Calculated properties

With HSE06-D3(BJ)//r2SCAN+rVV10, we obtain for a neutral Sb atom on N's site in AlN(0001) covered with H (H on three of every four top atoms, 1.00 nm² cell) (remark: includes a rearrangement of the surface; its k-points omit Γ, so the gap may be too wide) a calculated E_g,slab (with surface states) for Sb in the sixth layer of 4.12 eV, a highest occupied level of the slab (with Sb in the sixth atomic layer, relative to vacuum) of -8.12 eV and a lowest unoccupied level of the slab (with Sb in the sixth atomic layer, relative to vacuum) of -4.00 eV.
With HSE06 on r2SCAN+rVV10 geometries, we obtain for P42/nmc tetragonal HfO2, Lu on 6.25% of cation sites, compensating O vacancies on 1.56% of O sites (in-plane cell vectors of the polar phase's (111) plane scaled by -2% biaxial strain, own orientation of lowest energy, one special quasi-random Hf30Lu2O63 cell) (remark: not checked against measurements; the tetragonal cell is distorted, and is tetragonal only on average) a highest occupied state relative to that of the polar Pca2_1 film (anion alignment) of -0.08 eV and an E_CBM − E_CBM(polar Pca21 film), aligned at the anions of 0.97 eV.
With rev-vdW-DF2, we obtain for Al(CH3)2Cl adsorbed on Al/Sc-terminated Al3Sc(111) precovered with 2.5 acac per nm² (2.03 nm² cell, acac: acetylacetonate) a shortest adsorbate-surface Al-Al bond length of 2.69 angstrom, a d(Al_ads–Sc_surf), shortest of 3.37 angstrom, a d(Cl_ads–Sc_surf), shortest of 2.67 angstrom, a d_Al–C of the adsorbed species of 1.98 angstrom and a d_Al–Cl of the adsorbed species of 2.32 angstrom.
With r2SCAN on HSE06 geometries, we obtain for the K_i defect in quartz (SiO2) (P3_221) (charge 0, spin 1/2, about C1 symmetry, nucleus: K with 7 O at 2.40 to 2.76 Å, part of the defect, 2.93 Å from the atom with the most spin) (remark: this charge is never the stable one) a quadrupole coupling constant C_Q of ³⁹K of -5.25 MHz and a spin-up minus spin-down electron count in the atom's Voronoi cell of 0.003 electrons.
With r2SCAN ΔSCF on r2SCAN+rVV10 geometries, we obtain for an S atom (bonded to H and C, and to Zr of the surface; donating an H bond to O) of intact adsorbed BuSH on clean monoclinic ZrO2(-111) surface (adsorbate coverage of 0.75 per nm²) (remark: its lab check passed, but had no case like this; at best metastable, as a reacted form is lower) an E_B(S 2p3/2) (adsorbate-free surface E_vac = 0, calibrated to one experimental line) of 168.31 eV.
With G0W0@ωB97X-D3(BJ)//ωB97X-D3(BJ), we obtain for gaseous Hf(MeCp)(NMe2)3 (name: tris(dimethylamido)(methylcyclopentadienyl)hafnium) (remark: not checked against measurements) a binding energy of the occupied level numbered 7 from the HOMO, degenerate sets counted once of 12.8 eV, a binding energy of the occupied level numbered 8 from the HOMO, degenerate sets counted once of 13.1 eV, a binding energy of the occupied level numbered 9 from the HOMO, degenerate sets counted once of 13.4 eV, a binding energy of the occupied level numbered 10 from the HOMO, degenerate sets counted once of 13.5 eV, a binding energy of the occupied level numbered 11 from the HOMO, degenerate sets counted once of 14.5 eV and a binding energy of the occupied level numbered 12 from the HOMO, degenerate sets counted once of 14.6 eV.
Calculations on a shorted capacitor of polar (Pca21) ZrO2 (001) between Ti-ended TiN(111) electrodes (8 cation planes thick, rock-salt TiN strained to fit the film, abrupt single-domain model, polarization counted from cubic fluorite, with 1/2 O removed and 1/2 N added for each outermost cation at its top interface) with PBEsol with a finer k-mesh on r2SCAN+rVV10 geometries (remark: not checked against measurements) yield an E_up − E_down per unit area of -0.20 J m-2.
With HSE06 on r2SCAN geometries, we obtain for an O atom (bonded to 1 In and 2 Ga; 3.97 Å from the defect) at interstitial H (charge -1; as H on metal; nearest metals In at 1.8 Å, In at 2.2 Å, In at 2.5 Å, Ga at 3.0 Å and Ga at 3.2 Å) in amorphous In-Ga mixed oxide with a molar In-to-Ga ratio of 1:1 (remark: such values missed their lab check; a learned potential made the glass; usually not the lowest form at this charge) an electric quadrupole coupling constant C_Q of the O-17 nucleus of 4.22 MHz.
Calculations on the dissociation of adsorbed CH3C(CH)OH into adsorbed CH3C(CH)O and H on Ir(100) with harmonic transition-state theory on optB88-vdW//rev-vdW-DF2 (remark: the same calculation in rev-vdW-DF2 missed its lab check on barriers) yield a log10(k_1/s⁻¹), forward step, T = 200 °C of 10.2, a log10(k_1/s⁻¹), forward step, T = 300 °C of 10.8, a log10(k_1/s⁻¹), forward step, T = 400 °C of 11.2 and a log10 of the reverse reaction rate per site in s⁻¹ at unit coverages and 300 °C of 3.3.
Calculations on the reaction Al(acac)I* → AlI* + acac* on Al-terminated NiAl(100) (acac: acetylacetonate) with RPBE//rev-vdW-DF2 (remark: this method puts whole depositions too far uphill) yield a ΔE_r (each adsorbed species calculated separately) of -0.28 eV.
Calculations on CuPd (Pm-3m) (in tension along [111], other stresses relaxed) with r2SCAN yield a smallest Christoffel matrix eigenvalue ρv² over all directions at 5% tensile strain of 13.5 GPa and a smallest Christoffel matrix eigenvalue ρv² over all directions at 7.5% tensile strain of 9.8 GPa.
With LAK on r2SCAN geometries, we obtain for an In atom (bonded to 5 O; 2.52 Å from the defect) at interstitial H (charge -1; as a hydroxyl; nearest metals In at 2.5 Å, In at 2.5 Å, In at 2.8 Å, In at 3.0 Å and In at 3.3 Å) in amorphous In-Ga mixed oxide with a molar In-to-Ga ratio of 3:1 (remark: such values missed their lab check, which had only other elements; a learned potential made the glass; it may ionize in a larger cell; metals trap two of the electrons, and in HSE06 such forms are almost never as stable as charge +1; includes a lasting rearrangement of the glass) a ¹¹⁵In quadrupole coupling C_Q (eQV_zz/h) of 178 MHz.
With harmonic transition-state theory on rev-vdW-DF2, we obtain for Ru(chd)(CO)3* → Ru(cyclo[CH2CHCHCHCHCH])(CO)3* + H* on Ru(10-15)/CO (5.9 CO per nm²) (1.69 nm² cell, chd: 1,3-cyclohexadiene) (remark: this method missed its lab check on clean surfaces' barriers; an adsorbate's ring lies on the surface, and has nearly left its metal; an adsorbed state may be short-lived; the barrier may be far too high, as the path may not begin at the reactant's lowest pose) a log10 of the reverse reaction rate per site in s⁻¹ at unit coverages and 300 °C of -9.0.
Calculations on diffusion of the interstitial C along the coincidence interface of Si-terminated CoSi2(111) with N-terminated WC-type TaN(0001) (periodic interface cell with 7:12 surface cells, 10.9° between the lattices, TaN strain -2.2% × -2.2%) with r2SCAN (remark: this method missed its lab check; an idealized interface; a lower structure may exist; the clean interface may be only metastable) yield a diffusion barrier along [-101] of 3.22 eV and a diffusion barrier along [1-21] of 3.22 eV.
With r2SCAN, we obtain for hexagonal InN (P63mc) in which O substitutes for 2.78% of the N (dopant concentration 8.9×10²⁰ cm⁻³) (periodically doped with neutral impurities, r2SCAN cell parameters from before doping, excluding SOC) (remark: the same calculation in HSE06 missed its lab check) a Burstein–Moss shift ΔE_BM (undoped host, rigid bands, same electron concentration) of 1.741 eV, an optical effective mass m*_opt from rigidly filling the undoped host's conduction band with as many electrons of 0.426 m₀ and an unscreened plasma energy of the undoped host in the rigid-band approximation at the same electron concentration of 1.70 eV.
With r2SCAN, we obtain for vanadium-doped SiGe (F-43m) with a dopant concentration of 7.3×10²⁰ atoms/cm³ (3.12% of the silicon replaced) (atomically ordered alloy, neutral dopants on a regular lattice, r2SCAN cell of the dopant-free crystal, SOC off) (remark: not checked against measurements) a doping-induced conduction band edge shift ΔE_c for the lowest split level (majority spin) of 0.036 eV, a lowest majority-spin CBM sublevel spectral weight of 78 %, a shift ΔE of the second-lowest CBM-derived majority-spin level upon doping of 0.485 eV and a second-lowest split CB-edge level spectral weight, majority spin of 10 %.
With transition-state theory on rev-vdW-DF2//r2SCAN+rVV10, we obtain for the etch step (*N)2SiF2 + H(g) → (*N)SiF2• + *NH (H• breaking the Si-N back bond, from the N side; once the site has reacted with 1 HF) on amorphous Si3N4 surface with 4.3 F/nm² and 4.3 NH/nm² (initial-state bond distances from one Si at the site: 1.58 and 1.58 Å to F, 1.72 and 1.74 Å to N, with the 1.74 Å bond breaking, surface cell of 1.16 nm²) (remark: r2SCAN+rVV10 missed its lab check on barriers; a lower path may exist; its edge-sharing tetrahedra may be unusually reactive; one patch of a glass that a learned potential made; one site of one small amorphous model; semilocal DFT tends to lower or remove radicals' barriers; the surface is metastable, as it has a lower form) a log10 of the reaction rate per free site in s⁻¹ from the gas phase at 1 Torr and 25 °C of -11.1, a log10 of the reaction rate per free site in s⁻¹ from the gas phase at 1 Torr and 250 °C of -4.2, a log10 of the reaction rate per free site in s⁻¹ from the gas phase at 1 Torr and 600 °C of -0.5 and a log10 of the elementary-step rate constant in s⁻¹ from the adsorbed state at T = 25 °C of -6.2.
Calculations on N at the Σ19 (331)[1-10] symmetric tilt grain boundary in fcc Cu (interstitial, 0.9 solute atoms per nm²) with LAK + Landauer transport (remark: the same calculation in r2SCAN missed its lab check on pure metals' clean boundaries; may not be converged) yield an excess specific resistance relative to the clean boundary of 0.108 fΩ m², a Sharvin-corrected specific resistance of 0.372 fΩ m², a ⟨R⟩, average electron reflection probability of 30.0 % and a G/A (Landauer) of 0.8070 ×10¹⁵ S/m².
Calculations on Hf0.5Zr0.5O2:Ba,W (6.25 and 6.25 cat%, respectively) in the monoclinic P21/c phase (fully relaxed, single Hf14Zr14Ba2W2O64 SQS) with PBEsol (remark: not checked against measurements) yield a total energy difference with respect to the polar Pca2_1 polymorph of -31.1 meV per formula unit.
With HISS, we obtain for N-on-O substitution close to the Al2O3/Al0.25Ga0.75N(0001) heterointerface (Al2O3/Al0.25Ga0.75N interface #2 (N-polar, (000-1)), 1.7 Å on the amorphous Al2O3 side, bonded to 3 Al) (remark: one site in one model; shallow levels aren't counted; includes a wider rearrangement of the stack; the defect moves or rebonds away from this site) a lowest-energy charge state with the Fermi level at the Al0.25Ga0.75N valence band edge of 3 e and an equilibrium charge state with E_F at the conduction band edge of Al0.25Ga0.75N of -1 e.
Calculations on a Zn atom (bonded to 4 O at 1.90 to 2.13 Å) in amorphous InGaZnO_x (In/Ga/Zn molar ratio 1/3/6) (sample 6, generated by quenching, no defect introduced) with r2SCAN with semicore states (remark: such values missed their lab check; a learned potential made the glass) yield a C_Q(⁶⁷Zn) of -26.2 MHz.
With r2SCAN+rVV10//rev-vdW-DF2, we obtain for the reaction Al(N(CH3)2)Cl2* → AlCl2* + N(CH3)2* on Al/Cu-terminated η2-CuAl(001) (axes b < c < a) (remark: the same calculation in rev-vdW-DF2 missed its lab check) an activation barrier relative to the adsorbed reactant of 1.40 eV and a transition-state energy relative to the gas-phase reactant of -1.47 eV.
With r2SCAN+rVV10//rev-vdW-DF2, we obtain for HI(ads) → H(ads) + I(ads) on Mo(110) at 6.2 nm⁻² Br precoverage (1.12 nm² surface supercell) (remark: the same calculation in rev-vdW-DF2 missed its lab check on clean surfaces' barriers; the saddle is mainly another motion than the bond's breaking; the clean surface's value is doubtful) a transition-state energy relative to that on the clean surface, both referenced to the gas phase of 0.42 eV.
Calculations on a Ga atom (bonded to 4 O; 3.32 Å from the defect) at an O vacancy holding one H (charge +1; as H on metal; the missing O was bonded to 4 In; nearest metals In at 2.1 Å, In at 2.1 Å, In at 2.4 Å, In at 2.5 Å and Ga at 3.4 Å) in amorphous In-Ga mixed oxide with a molar In-to-Ga ratio of 2:1 with HSE06 on r2SCAN geometries (remark: such values missed their lab check; a learned potential made the glass) yield a ⁷¹Ga NMR quadrupolar coupling parameter C_Q of 24.7 MHz.
Calculations on Nb on Hf's site next to a vacancy of O in monoclinic HfO2 (P21/c) (charge 0, spin 1/2, on the O site with 4 Hf at a mean 2.20 Å, about C1 symmetry, nucleus: Nb with 6 O at 2.04 to 2.24 Å, part of the defect and with the most spin) with DD-PBE0 on HSE06 geometries yield a spin-up minus spin-down electron count in the atom's Voronoi cell of 0.794 electrons.
With HSE06 on r2SCAN+rVV10 geometries, we obtain for Y-doped antipolar orthorhombic Pbca HfO2 with 12.5% Y on the cation sites and 3.12% charge-compensating O vacancies on the O sites (in-plane cell vectors of the polar phase's (111) plane scaled by -2% biaxial strain, own orientation of lowest energy, one special quasi-random Hf28Y4O62 cell) (remark: not checked against measurements) a highest occupied state relative to that of the polar Pca2_1 film (anion alignment) of -0.07 eV and an E_CBM − E_CBM(polar Pca21 film), aligned at the anions of 0.11 eV.
Calculations on the V_Ta-In_Ta associate in cubic Ta (Im-3m) (at the energy minimum of the migration path) with RPBE (remark: a rival form or path lies close; the same calculation in PBEsol missed its lab check) yield a P_min, lowest principal value of the elastic dipole tensor P_ij (P > 0 for expansion) of -6.6 eV, a P_2, elastic dipole tensor eigenvalue with P_1 ≤ P_2 ≤ P_3 (positive for expansion) of -5.1 eV and a P_1 (elastic dipole principal values ordered P_1 ≥ P_2 ≥ P_3, positive for dilatation of the crystal) of -5.1 eV.
Calculations on C on Si's site next to interstitial Na in diamond cubic Si (Fd-3m) (net spin 1 μB at charge 0 and 0 μB at charge -1) with HSE06 (remark: one charge is never the lowest (negative U); the pair isn't bound at some charges; such barriers missed their lab check, and real ones can be far lower) yield a height of the crossing point above the initial-state minimum in the configuration coordinate diagram, electron capture at q = 0 of 0.14 eV, a Marcus-theory energy barrier to electron capture, initial charge 0 of 0.06 eV and a hole capture barrier from Marcus theory (initial charge state -1) of 0.36 eV.
Calculations on vacancy-assisted cadmium migration in cubic CoSi2 (Fm-3m) (substitutional on the Si site, paired with V_Si) with RPBE on r2SCAN geometries (remark: not checked against measurements; a structure wasn't relaxed in its final electronic state; the host rearranges differently round the pair and the lone vacancy) yield an E_b(solute–vacancy), with E_b > 0 for attraction of 0.88 eV.
Calculations on the Ar_i defect in cubic AlSc (Pm-3m) (ground-state site, Ar next to 2 Al and 4 Sc, Al displaced from lattice positions, reference Ar(g)) with RPBE on rescaled r2SCAN geometries (remark: not checked against measurements) yield a solution energy without ZPE correction of 7.60 eV and an E_sol incl. r2SCAN ZPE of 7.64 eV.
With transition-state theory with Eckart tunneling on ωB97M-V//ωB97X-D3(BJ), we obtain for Al(C2H5)2I + HI → Al(C2H5)I2 + C2H6 (gas-phase protonolysis) (remark: this method missed its lab check on rates) a log10 of the per-collision reaction probability at 100 °C in the high-pressure limit of -5.9, a log10 of the per-collision reaction probability at 200 °C in the high-pressure limit of -5.6, a log10 of the per-collision reaction probability at 300 °C in the high-pressure limit of -5.3 and a log10 of the per-collision reaction probability at 400 °C in the high-pressure limit of -5.1.
With r2SCAN+rVV10, we obtain for SiHMe3 adsorbed on bare Cu2O(111) (coverage 0.81 per nm², reacted: split into SiC3H9 (on O) and OH (with O from the surface, unbound), 1 Si-H bond opened) (remark: not checked against measurements; other products may be lower) a reactive adsorption energy E_ads vs. gas-phase adsorbate (more negative = stronger binding) of -2.35 eV.